{"formula": "(311) Cu3Au-type VPt3 surface", "case": "3.5 Å film", "xc": "GGA-PBEsol", "average nearest-neighbor distance [Å]": 2.526, "distance between the top and bottom atomic planes of the slab [Å]": 2.325, "minimum interatomic distance [Å]": 2.469}
{"formula": "(101) Nb5AlSn2 surface", "sg": "I4/mcm", "case": "4.6 Å film", "xc": "GGA-PBEsol", "electronic DOS in a window of about ±0.2 eV centered on the Fermi energy [states/eV per atom]": 0.798}
{"formula": "NiZnAs", "sg": "P4/nmm", "xc": "SevenNet-l3i5 (machine-learned potential)", "elastic tensor component C44 [GPa]": 22.66, "Poisson's ratio from the Hill-averaged bulk and shear moduli": 0.413, "longitudinal wave speed c_L in a polycrystal [km/s]": 4.007, "S-wave velocity of the polycrystalline material [km/s]": 1.546, "elastic Debye temperature θ_D [K]": 212.7}
{"formula": "Ca3Cu2Ni2As4", "sg": "P-3m1", "case": "neutral Cu on the As site (4-fold site), 33-atom cell", "xc": "r²SCAN", "electronic DOS in a window of about ±0.4 eV centered on the Fermi energy [states/eV per atom]": 0.377}